Simulation summary

Q: What does r²SCAN give for the (100) surface of TiMoN2 [P4/mmm] (ending in half a plane of MoN over TiN)?
A: The on-site magnetic moment μ of the outermost Mo atoms is 0.00 μ_B.